First-principles data

bulk 2H-WS$_{2}$, Cl hopping between interstitial positions, q=+1 by HSE06 -> migration barrier within the (0 0 1) plane 0.04 eV
triclinic C$_{18}$H$_{4}$CuF$_{10}$N$_{2}$O$_{4}$ (P$\bar{1}$) by HSE06 -> calculated bandgap in the monolayer limit 3.37 eV
delafossite YCuO2 (R-3m), O vacancy by r²SCAN with HSE06 band edges (remark: further charges may be stable) -> ZPL energy for electron capture by the +1 charge state 2.52 eV, d$_{FC}$ (electron capture, initial charge state +1) 0.74 eV, mean phonon energy of the q → q − 1 electron-capture transition with q = +1 32 meV, lower bound on the Huang–Rhys factor S for electron capture in charge state +1 23.0, classical barrier height E$_{b}$ for radiationless electron capture at defect charge +1 1.08 eV, peak emission energy E$_{em}$ for electron capture at charge +1 (if radiative) 1.79 eV
tetragonal CuGa$_{2}$AsSe$_{2}$ (I$\bar{4}$m2), O-for-As substitution, in the growth that favours it most by r²SCAN with HSE06 band edges -> E$_{form}$ at the VBM (q = -1) 2.73 eV, E$_{form}$ at the VBM (q = -2) 4.60 eV
Ba4HfTi3O12 (I4mm), (100) surface, ending in Ba4O4 over HfTi3O8, from the bulk band edges by r2SCAN -> ionization potential (IP) 3.2 eV
cubic ScRh$_{3}$C (Pm$\bar{3}$m), (111) surface, top layer half a plane of C, then ScRh$_{3}$ by r2SCAN -> γ$_{surf}$ 2.0 J m-2
orthorhombic Ag(AsF$_{6}$)F (Pnma) by r2SCAN -> E_above_hull 0.0 meV per atom, E$_{coh}$ 3.29 eV/atom, crystallographic density D$_{x}$ 3.98 g/cm^3
cubic ZnBe$_{3}$Te$_{4}$ (P$\bar{4}$3m), (100) surface, top layer half a plane of Be, then 2 Te, from the bulk band edges by r2SCAN -> conduction band minimum below the vacuum level 2.9 eV
CaSc2TiO6 (R3), Ca vacancy by r²SCAN with HSE06 band edges (remark: further charges may be stable) -> no. of unpaired e⁻ (charge +4) 0.00, no. of unpaired e⁻ (charge +3) 1, no. of unpaired e⁻ (charge +2) 0.00, no. of unpaired e⁻ (charge -1) 1, no. of unpaired e⁻ (charge -2) 0.00
SrZr$_{0.75}$Hf$_{0.25}$O$_{3}$ (Pnma), randomly mixed alloy by HSE06 -> calculated E$_{gap}$ 5.5 eV
cubic NiAlCr$_{4}$S$_{8}$ (F$\bar{4}$3m), (310) surface, top layer NiCrS$_{2}$ (out of NiAlCr$_{2}$S$_{4}$), then half a plane of Cr$_{2}$S$_{4}$, AlCrS$_{2}$ (out of NiAlCr$_{2}$S$_{4}$) and Cr$_{2}$S$_{4}$ by r2SCAN -> occupied surface-state energy relative to the VBM 0.22 eV, mean in-plane tensile surface stress 0.3 N/m
monoclinic PbTiO$_{3}$ (C2/m) by r²SCAN+rVV10 -> closest Ti–O contact distance 1.83 Å, closest Pb–O contact distance 2.25 Å